Compound; Symmetry; Case; Functional; Remark; Result
(001)-oriented Ag8 Al3 surface; No. 12; 10.1-Å-thick slab; MS1; -; average DOS within approximately ±0.2 eV of the Fermi level 0.286 states/eV per atom
(101)-oriented Ba1 C2 Mn2 surface; No. 139; 10.2-Å-thick slab; LDA; -; "average DOS within approximately ±0.2 eV of the Fermi level 0.809 states/eV per atom; spin polarisation near the Fermi level -17.13 %; highest spin magnetic moment among all atomic sites 1.449 μB"
(112̄0)-oriented Ni2 Sb1 Sn1 surface; No. 187; 9.8-Å-thick slab; OFR2; -; average DOS within approximately ±0.2 eV of the Fermi level 0.621 states/eV per atom
(101)-oriented Cr1 Rh2 surface; No. 139; 12.9-Å-thick slab; r²SCAN; -; average DOS within approximately ±0.2 eV of the Fermi level 1.014 states/eV per atom
Ag4ZnIn2; C2/m; (100) surface, 11.6 Å film; r2SCAN+D3(BJ)-ATM; doubtful; average DOS within approximately ±0.2 eV of the Fermi level 0.403 states/eV per atom
Co7 Nb2; -; (001)-cut slab, thickness of about 12 Å, with substitution of the outermost Co by Cu; r²SCAN; doubtful; "average DOS within approximately ±0.2 eV of the Fermi level 0.919 states/eV per atom; spin polarisation near the Fermi level -39.50 %; highest spin magnetic moment among all atomic sites 1.681 μB"
(001)-oriented Ba2 La1 O3 surface; No. 71; 11.5-Å-thick slab; BEEF-vdW; -; average DOS within approximately ±0.2 eV of the Fermi level 0.365 states/eV per atom
Hf3NbC2Si2; P3m1; (11-20) surface, 8.0 Å film; r2SCAN+rVV10; -; average DOS within approximately ±0.2 eV of the Fermi level 0.385 states/eV per atom
Mg2Pd3Zn; P4/mmm; -; PBEsol; -; average DOS within approximately ±0.2 eV of the Fermi level 0.262 states/eV per atom
Ir1 Pt1 Si2 Y1; No. 129; -; r2SCAN+D3(BJ)-ATM; -; average DOS within approximately ±0.2 eV of the Fermi level 0.289 states/eV per atom
(110)-oriented Al1 Co1 Hf1 Ru1 surface; No. 216; 4.3-Å-thick slab; HSE06; doubtful; average DOS within approximately ±0.2 eV of the Fermi level 0.496 states/eV per atom
YPdAuIn; F-43m; (110) surface, 9.6 Å film; vdW-DF3-opt2; -; average DOS within approximately ±0.2 eV of the Fermi level 0.620 states/eV per atom
(110)-oriented Ba1 In5 Y4 surface; No. 123; 5.3-Å-thick slab; PBEsol; doubtful; average DOS within approximately ±0.2 eV of the Fermi level 0.798 states/eV per atom
Y5Ag; P4/mmm; (101) surface, 13.6 Å film; SOGGA; -; average DOS within approximately ±0.2 eV of the Fermi level 1.604 states/eV per atom
Ag1 W6; No. 12; -; r2SCAN+rVV10; -; average DOS within approximately ±0.2 eV of the Fermi level 0.489 states/eV per atom
(001)-oriented Ca3 Rh1 Sr1 surface; No. 2; 14.1-Å-thick slab; SCAN+rVV10; -; average DOS within approximately ±0.2 eV of the Fermi level 0.629 states/eV per atom